Simulation summary

Task: estimate the DFT (PBEsol) result for a Cr atom occupying a vanadium lattice site in Ca3N3V in #63 (1 out of 4).
Answer: net spin moment of the cell 1 μB and largest spin moment on one atom 0.559 μB

Q: What does MS1 give for a Sn atom occupying an Al lattice site in Al2Mg2Se5 in #164 (1 out of 8) (remark: doubtful: the moment doesn't fit the electron count, so bands are partly filled on this k-mesh)?
A: The net spin moment of the cell is 0.556 μB and the largest spin moment on one atom is 0.133 μB.

Q: What does r2SCAN+rVV10 give for a P atom occupying an O lattice site (5-fold site) in BaO3Pb in #74 (1 out of 18)?
A: The net spin moment of the cell is 1 μB and the largest spin moment on one atom is 0.544 μB.

Q: What does DFT (PBEsol) give for a vanadium atom occupying an In lattice site in roquesite (CuInS2) (1 out of 8)?
A: The net spin moment of the cell is 2 μB and the largest spin moment on one atom is 1.668 μB.

Task: estimate the DFT (PBEsol) result for a neutral As-site vacancy in AsCaK in #129 (24 atoms per supercell).
Answer: net spin moment of the cell 1 μB and largest spin moment on one atom 0.043 μB

Task: estimate the r2SCAN meta-GGA result for a Ge atom occupying an Al lattice site (site 4 of 6) in Al6Co2Ni3Rh in #99 (1 out of 24) (remark: doubtful).
Answer: net spin moment of the cell 4.559 μB

Task: estimate the r2SCAN meta-GGA result for Fe substituting for Si in BeAg2SiTe4 in I-4 (1 in 4).
Answer: net spin moment of the cell 4 μB and largest spin moment on one atom 3.491 μB

Q: What does r2SCAN meta-GGA give for a Ru atom occupying a Rh lattice site in KRhTe2 in #164 (1 out of 9)?
A: The net spin moment of the cell is 1 μB and the largest spin moment on one atom is 0.492 μB.

Q: What does DFT (PBEsol) give for Zr substituting for Ta in Ba2BiTaO6 in R-3 (1 in 4) (remark: doubtful)?
A: The net spin moment of the cell is 0.403 μB and the largest spin moment on one atom is 0.023 μB.

Task: estimate the vdW-DF-cx result for a Bi atom occupying a Te lattice site (site 2 of 2) in ordered GaTe0.25Se0.625S0.125 in #1 (1 out of 4) (remark: doubtful: the moment doesn't fit the electron count, so bands are partly filled on this k-mesh).
Answer: net spin moment of the cell 0.556 μB and largest spin moment on one atom 0.186 μB

Q: What does r2SCAN+rVV10 give for a Sb atom occupying a Te lattice site (site 4 of 4) in TaTe8V3 in #187 (1 out of 24) (remark: doubtful)?
A: The net spin moment of the cell is 11.78 μB.

Task: estimate the DFT (PBEsol) result for an Al atom occupying a Si lattice site in In6N8SiZn in #111 (1 out of 4) (remark: doubtful: the moment doesn't fit the electron count, so bands are partly filled on this k-mesh).
Answer: net spin moment of the cell 1.13 μB and largest spin moment on one atom 0.060 μB

Q: What does DFT (PBEsol) give for a H atom occupying an O lattice site (next to 2 V) in HfO7V2 in #205 (1 out of 28)?
A: The net spin moment of the cell is 0.926 μB and the largest spin moment on one atom is 0.313 μB.

Q: What does r2SCAN+D3(BJ) give for a Bi atom occupying a Sn lattice site (site 2 of 2) in S10Sn3Zr2 in #164 (1 out of 9) (remark: doubtful)?
A: The net spin moment of the cell is 0.125 μB and the largest spin moment on one atom is 0.014 μB.

Q: What does SCAN+rVV10 give for a neutral Al-site vacancy (site 1 of 4) in Al4As7Ga3 in #8 (28 atoms per supercell) (remark: doubtful: the moment doesn't fit the electron count, so bands are partly filled on this k-mesh)?
A: The net spin moment of the cell is 1.148 μB and the largest spin moment on one atom is 0.181 μB.

Task: estimate the AM05 result for a neutral Zn-site vacancy in ordered Zr0.5Ti0.5Zn2 in #216 (24 atoms per supercell) (remark: doubtful).
Answer: net spin moment of the cell 7.56 μB

Q: What does HSE06 hybrid DFT give for a Pt atom occupying an Al lattice site (next to 1 C and 3 N) in Al6C3N2 in #166 (1 out of 24) (remark: doubtful)?
A: The net spin moment of the cell is 0.500 μB and the largest spin moment on one atom is 0.250 μB.

Task: estimate the DFT-LDA result for a neutral Cu-on-S antisite in ordered CsCuS0.5Se0.5 in #38 (36 atoms per supercell).
Answer: net spin moment of the cell 1 μB and largest spin moment on one atom 0.396 μB

Q: What does r2SCAN+rVV10 give for a neutral Al-on-Cr antisite in AlCrGa2O6 in #146 (40 atoms per supercell)?
A: The net spin moment of the cell is 9 μB and the largest spin moment on one atom is 2.556 μB.

Task: estimate the OFR2 result for Cd substituting for Ga in ScZnGaO4 in Imma (1 in 4).
Answer: net spin moment of the cell 0.999 μB and largest spin moment on one atom 0.140 μB

Task: estimate the DFT-LDA result for a Cu atom occupying a Mg lattice site in ordered Mg0.5Zn0.5S in #115 (1 out of 8).
Answer: net spin moment of the cell 1 μB and largest spin moment on one atom 0.327 μB

Task: estimate the mTASK result for a Sr atom occupying a Mo lattice site in rocksaline MgMoN2 (1 out of 8) (remark: doubtful).
Answer: net spin moment of the cell 2.318 μB and largest spin moment on one atom 0.621 μB

Q: What does EV93 give for a neutral interstitial Cu atom in ordered Mg0.375Cd0.125Zn0.5S in #8 (32 atoms per supercell) (remark: doubtful: the moment doesn't fit the electron count, so bands are partly filled on this k-mesh)?
A: The net spin moment of the cell is 0.752 μB and the largest spin moment on one atom is 0.121 μB.

Task: estimate the r2SCAN meta-GGA result for a neutral H vacancy (2-fold site) in KH3Cu2Se2O10 in C2/m (36-atom cell) (remark: doubtful: the moment doesn't fit the electron count, so bands are partly filled on this k-mesh).
Answer: net spin moment of the cell 3.495 μB and largest spin moment on one atom 0.615 μB

Q: What does r2SCAN+D3(BJ)-ATM give for Sn substituting for Bi in Cs2Rb2HgBi2 in R-3m (1 in 8)?
A: The net spin moment of the cell is 1 μB and the largest spin moment on one atom is 0.220 μB.

Task: estimate the r2SCAN+D3(BJ) result for a Mg atom occupying a Sc lattice site in ordered Sc0.25In0.5Al0.25N in #38 (1 out of 4).
Answer: net spin moment of the cell 1 μB and largest spin moment on one atom 0.124 μB

Q: What does r2SCAN+rVV10 give for Cu substituting for Co (site 2 of 2) in Co3Se4O10Cl2 in C2/m (1 in 6)?
A: The net spin moment of the cell is 16 μB and the largest spin moment on one atom is 2.659 μB.

Q: What does PBEsol+D3(BJ) give for a neutral P-site vacancy in Al3As2P in #5 (48 atoms per supercell) (remark: doubtful: the moment doesn't fit the electron count, so bands are partly filled on this k-mesh)?
A: The net spin moment of the cell is 0.751 μB and the largest spin moment on one atom is 0.032 μB.

Q: What does DFT (PBEsol) give for a Lu atom occupying a Ca lattice site (site 1 of 2) in CaMoO4 in #12 (1 out of 4)?
A: The net spin moment of the cell is 0.929 μB and the largest spin moment on one atom is 0.165 μB.

Task: estimate the vdW-DF2 result for a Cu atom occupying a Ca lattice site in CaF2 in #225 (1 out of 8).
Answer: net spin moment of the cell 1 μB and largest spin moment on one atom 0.724 μB

Task: estimate the DFT (PBEsol) result for a Sb atom occupying a Se lattice site in Al2AsCuSe2 in #119 (1 out of 10).
Answer: net spin moment of the cell 0.926 μB and largest spin moment on one atom 0.136 μB

Task: estimate the r2SCAN+rVV10 result for a neutral I-site vacancy (1-fold site) in H2I2O3Pb3 in #2 (40 atoms per supercell).
Answer: net spin moment of the cell 1 μB and largest spin moment on one atom 0.120 μB